Computed values

LAK on r²SCAN geometries gives an In atom (neighbours O at 2.04, 2.10, 2.14, 2.16 and 2.20 Å; nearest metal In at 3.15 Å; 4.57 Å from the defect) at an O vacancy holding two H (charge +1; as H2; the missing O was bonded to 2 In, 1 Ga and 1 Zn; nearest metals Zn at 2.2 Å, Ga at 2.3 Å, In at 2.6 Å, In at 2.6 Å and Ga at 3.2 Å) in amorphous InGaZnO4 of low density (4.75 g/cm³) (remark: not checked against measurements; a learned potential made the glass; the isotropic part lacks core polarization; this form is never the stable one in HSE06) an isotropic ¹¹⁵In HFCC of 32.4 MHz, a principal hyperfine parameter Aii of ¹¹⁵In (smallest in magnitude) of 30.9 MHz, a second-strongest principal hyperfine coupling to the indium-115 nucleus of 31.0 MHz and a largest-magnitude principal value of the ¹¹⁵In hyperfine tensor of 35.3 MHz.
LAK on r²SCAN geometries gives an In atom (neighbours O at 2.07, 2.14, 2.14, 2.21 and 2.27 Å; nearest metal Ga at 2.98 Å; 2.26 Å from the defect) at an O vacancy (charge +1; the missing O was bonded to 3 In and 1 Zn; nearest metals In at 2.1 Å, In at 2.3 Å, Zn at 2.6 Å, In at 2.7 Å and Zn at 2.9 Å) in amorphous In-Ga-Zn-O (In:Ga:Zn = 3:1:1) (remark: not checked against measurements; a learned potential made the glass; it may ionize in a larger cell; the isotropic part lacks core polarization; this form is never the stable one in HSE06) an isotropic ¹¹⁵In HFCC of 996 MHz, a principal hyperfine parameter Aii of ¹¹⁵In (smallest in magnitude) of 971 MHz, a second-strongest principal hyperfine coupling to the indium-115 nucleus of 973 MHz and a largest-magnitude principal value of the ¹¹⁵In hyperfine tensor of 1045 MHz.